{"formula": "orthorhombic MgTa2S4", "sg": "Imm2", "case": "at 4 GPa", "xc": "TPSSh", "theoretical band gap [eV]": 0.6}